Calculated properties

Crystal, Space group, Method, Energy of mixing from NbW6 and TaW6 in the Fmmm structure [meV/atom]
ordered Ta₀.₅Nb₀.₅W₆, No. 65, DFT (PBE), -0.260